According to r2SCAN+rVV10, Ti3MoCuNi (space group I4/mmm, tetragonal) has a DOS within ~0.4 eV of EF of 1.037 states/eV per atom.

At the r2SCAN+rVV10 level, Sc4SnSiO4 (space group Cmmm) shows a DOS within ~0.4 eV of EF of 0.173 states/eV per atom.

At the HSE06+D3(BJ) level, PdNiTe4 (space group P2/m, monoclinic) shows a DOS within ~0.4 eV of EF of 0.402 states/eV per atom.

According to HSE06, MgHg3Se4 (space group Pm-3m, cubic) has a DOS within ~0.4 eV of EF of 0.289 states/eV per atom, a Voigt–Reuss–Hill shear modulus of 21.73 GPa, a VRH-averaged elastic modulus E of 58.91 GPa, a highest Γ-point phonon frequency of the simulation cell of 158.7 cm-1, a Poisson's ratio νH in the Hill approximation of 0.356 and a polycrystalline P-wave velocity of 3.372 km/s.

At the PBEsol level, ScNbGe (space group P4/nmm, tetragonal) shows a DOS within ~0.4 eV of EF of 0.773 states/eV per atom.

At the r2SCAN+rVV10 level, Fe3Zn (space group R-3m, rhombohedral) shows a DOS within ~0.4 eV of EF of 0.682 states/eV per atom, a spin polarization around the Fermi energy of -68.80 % and a highest spin magnetic moment among all atomic sites of 2.716 μB.

According to r2SCAN+rVV10, LaPd2As2 (space group Fmmm) has a DOS within ~0.4 eV of EF of 0.319 states/eV per atom.

At the LDA level, RbK3In4Pb2Sn2 (space group I4mm, tetragonal) (remark: doubtful) shows a DOS within ~0.4 eV of EF of 0.287 states/eV per atom.

According to HSE06, NbZr3Ti2N6 (space group P-3m1, trigonal) has a DOS within ~0.4 eV of EF of 0.333 states/eV per atom.

At the HSE06 level, TiTaNbC3 (space group P4mm, tetragonal) (constrained to the VTaNbC3 lattice) shows a DOS within ~0.4 eV of EF of 0.240 states/eV per atom.

At the LDA level, NiYSe (space group Amm2, orthorhombic) shows a DOS within ~0.4 eV of EF of 0.502 states/eV per atom and a highest Γ-point phonon frequency of the simulation cell of 298.7 cm-1.

According to HSE06, In3Ga3NPSb4 (space group Pmm2, orthorhombic) has a DOS within ~0.4 eV of EF of 0.085 states/eV per atom.